First-principles data

When Pd₇Se₂ (P2₁/c) is calculated with r2SCAN, the K0 is 145 GPa. We ran r2SCAN on Zr₄HfC₅ (R3̄m) and found that its K0 is 234 GPa. We ran r2SCAN on Ga₃RuZr₂ (Cm) and found that its K0 is 129 GPa. We ran r2SCAN on Ti₃HfC₄ (Pm3̄m) and found that its K0 is 253 GPa. When TiY₂N₃ (I4/mmm) is calculated with r2SCAN, the K0 is 181 GPa. We ran r2SCAN on SrZn2O3 (Immm) and found that its K0 is 134 GPa. When double perovskite lanthanum zinc titanate is calculated with r2SCAN, the K0 is 165 GPa. When Pt₈LaCaB₂ (P6/mmm) is calculated with r2SCAN, the K0 is 190 GPa. We ran r2SCAN+rVV10 on Sn₂Ba₃ (P4₃2₁2) and found that its K0 is 29 GPa. When Ca3GaN3 (P63/m) is calculated with r2SCAN, the K0 is 87 GPa. We ran PBEsol on Al₁₆Pd₃Y₄ (P4/mmm) and found that its K0 is 97 GPa. When MgAl2Ge2O8 (P-1) is calculated with r2SCAN+rVV10, the K0 is 95 GPa.